carbon substituted for silicon at the (110) twin boundary in MnP-structured NiSi, segregation site: most open Si, boundary area per solute atom = 0.68 nm² by r2SCAN meta-GGA (remark: not checked against measurements) => impurity segregation energy with respect to a substitutional lattice site in bulk NiSi (negative if bound) 0.18 eV